formula, space group, system, theory, remark, result
monoclinic HfO2, P21/c, S on O's site next to interstitial O, HSE06, S_O–O_i(0) has rearranged away from the named sites, binding energy (positive if they attract) (between neutral defects) 1.99 eV
monoclinic O2Zr, -, C(O)–Ge(Zr) pair, PBE0, -, binding energy (positive if they attract) (C_O(+2) + Ge_Zr(0) → C_O–Ge_Zr(+2)) 3.03 eV; binding energy (positive if they attract) (C_O(-2) + Ge_Zr(0) → C_O–Ge_Zr(-2)) 1.45 eV